Calculated properties

Task: estimate the PET-MAD-S 1.6 (machine-learned potential) result for MgIrP (space group P21/c).
Answer: shear modulus (Hill average) 67.02 GPa, Young's modulus (Hill average) 168.8 GPa, Poisson's ratio (Hill average) 0.259, longitudinal speed of sound in a polycrystal 4.800 km/s, transverse speed of sound in a polycrystal 2.737 km/s and elastic Debye temperature 364.7 K

Task: estimate the SevenNet-l3i5 (machine-learned potential) result for a (100)-oriented surface of tetragonal Al4CoNiRu2 (space group #139) (6.2 Å slab).
Answer: surface energy 1.95 J/m2

Q: What does optB88-vdW give for Zn_{Cu} in tetragonal Al6CuTa (space group #123) (substituted fraction x = 1/4) (remark: doubtful: it includes the strain energy of another functional's geometry)?
A: The substitution energy is 0.36 eV.

Task: estimate the SCAN+rVV10 result for monoclinic ordered Zn0.5Cd0.5S (space group #6) (remark: doubtful: it includes the strain energy of another functional's geometry).
Answer: formation energy -0.86 eV/atom